[PET-OMAD-S+D3(BJ) (machine-learned potential)] hexagonal ordered GaTe0.5Se0.5 (P6_3mc): average volume per atom = 25 Å^3/atom